Calculated properties

Task: estimate the r²SCAN result for the (100) surface of AlPt5P (P4/mmm, tetragonal) (top layer Pt2Al, then Pt3P).
Answer: work function 4.85 eV